Calculated properties

At the r²SCAN level, GeO6OsSr2 (Fm-3m) shows a heat of formation of -2.2 eV/atom.
According to GGA-PBE, Al3As2Sb (Cm) has a heat of formation of -0.3 eV/atom.